Q: What does r²SCAN+rVV10 give for the reaction Si-CH3 + H2S → Si-SH + CH4 of one molecule with one Si-CH3 bond in porous organosilicate glass (SiCOH) with a CH3:Si ratio of 2:3 (Si27C18O45H54 model) (pre-reaction complex at one 1.84 Å Si–C bond chosen for a low-energy transition state, attacked Si bonded to 3 O and 1 C, leaving C bonded to 3 H and 1 Si at 111°, 111° and 112° to that bond) (remark: the glass is a bond-switching model)?
A: The Si–C distance (attacked atom to leaving atom) is 1.84 angstrom, the Si–S_mol distance at the attacked Si is 4.32 angstrom, the separation between the incoming molecule's S and the transferred H is 1.35 angstrom and the C(leaving)–H(transferred) distance is 3.40 angstrom.